| compound | symmetry | system | method | remark | result |
|---|---|---|---|---|---|
| the aqueous cleavage of the Si-O bond of Si(OH)3-OPO(OH)2 (a cluster model of phosphosilicate glass) by acid hydrolysis with H3O⁺ | - | 3 further explicit waters, etchant at 1 mol/L, associative path | ωB97M-V/SMD//B3LYP-D4 | this method missed its lab check; probably too high, as the hydronium must stay beside the bond | gas-phase electronic part of the Gibbs energy barrier at 25 °C -64.4 kJ/mol; continuum solvation part of the Gibbs energy barrier at 25 °C 44.2 kJ/mol; zero-point part of the Gibbs energy barrier at 25 °C 15.6 kJ/mol; thermal enthalpy part of the Gibbs energy barrier at 25 °C -9.6 kJ/mol; entropic (-TΔS) part of the Gibbs energy barrier at 25 °C 73.4 kJ/mol |
| Rh(211) with adsorbed Rh(CH₂CHCH₂)₂(CH₂CHCH) | - | - | RPBE//rev-vdW-DF2 | the same calculation in rev-vdW-DF2 missed its lab check | formation energy (against Rh(s), CH4(g) and H2(g)) 9.88 eV |
| CaTiO₃ (perovskite, 8 f.u. cell, 7 Hf in place of Ti) | - | one SQS supercell relaxed to zero stress, P1̄ symmetry | DD-PBE0 on r2SCAN+rVV10 geometries | not checked against measurements | theoretical band gap 5.40 eV |
| pristine Mo(110) | - | Cl atom (in Cl3Hf; bonded to Hf, and to Mo of the surface; one of 2 alike) of the adsorbed product of the step HfCl4 → HfCl3* + Cl*, at a coverage of 0.89/nm² | PBEsol ΔSCF on r2SCAN+rVV10 geometries | its lab check passed, but had no case like this; the product may have lower forms | core-level Cl 2p3/2 binding energy (from the Fermi level, calibrated to one measured line) 199.23 eV |
| tetragonal P42/nmc ZrO₂ with Ce substituting 6.25% of the cations | - | coherent with the (111) plane of the polar phase at -2% biaxial strain, in its own most stable orientation, one SQS supercell (Zr₃₀Ce₂O₆₄) | DFT-LDA | not checked against measurements | mean optical permittivity 5.76 |
| gaseous SeI2 | - | name: selenium diiodide | binary-encounter-Bethe (BEB) theory on Hartree-Fock orbitals with an ωB97M-V threshold | not checked against measurements | electron-impact ionization rate coefficient (Maxwellian electrons, kT = 2 eV) 8.6e-16 m³/s; electron-impact ionization rate coefficient (Maxwellian electrons, kT = 3 eV) 5.8e-15 m³/s; electron-impact ionization rate coefficient (Maxwellian electrons, kT = 5 eV) 3.1e-14 m³/s; electron-impact ionization rate coefficient (Maxwellian electrons, kT = 10 eV) 1.3e-13 m³/s |
| unimolecular decomposition of ReOCl₂(g) to ReCl₂(g) and O(g) | - | - | CCSD(T)//ωB97X-D3(BJ) | not checked against measurements; some of this molecule's thresholds have a large triples correction | bond dissociation energy at 0 K 6.46 eV |
| beryllium oxide BeO | P6₃mc | (101̄0) inversion domain boundary with the IDB* structure, in-plane biaxial strain of −2% (negative = compressive) | HSE06 on r2SCAN geometries | not checked against measurements | fault energy 272 mJ/m² |
| non-crystalline In–Ga–Zn oxide with [In]:[Ga]:[Zn] = 2:3:1 | - | O atom (bonded to 3 In at 2.01 to 2.09 Å), defect-free, melt-quenched sample 1 | r2SCAN with semicore states | such values missed their lab check; a learned potential made the glass | quadrupole coupling C_Q of ¹⁷O 5.56 MHz |
| wurtzite GaN | - | Cu at the Ga position (Cu_Ga), charge -1, spin 1/2, about Cs symmetry, nucleus: N with 3 Ga at 1.90 to 1.91 Å and 1 Cu at 2.05 Å, 2.05 Å from the atom with the most spin | r2SCAN on HSE06 geometries | in a test radical the isotropic part was over 25% off the all-electron value | isotropic ¹⁴N hyperfine coupling a 4.33 MHz; axial ¹⁴N hyperfine coupling b (A∥ = a + 2b) 2.23 MHz |
| proton bound to oxygen at the 180-degree domain wall on (100) in polar orthorhombic (Pca21) HfO₂ | - | with the tetragonal pattern reversed and the polar layers in register, charge +1, defect at (0.25, 0.25, 0.25) of the non-polar parent's cell, 4-fold O site, one defect per 51 Å² of wall, wall moving with oxygen crossing the cation plane | HSE06 on r2SCAN+rVV10 geometries | not checked against measurements | barrier for the same area of wall without the defect 0.097 eV |
| CH₃N(CH₃)CHCN(CH₃)CH₃(a) → CH₃N(CH₂)CHCN(CH₃)CH₃(a) + H(a) on the Co(0001) facet | - | - | r2SCAN+rVV10//rev-vdW-DF2 | not checked against measurements | reaction energy (each species adsorbed separately) -0.11 eV |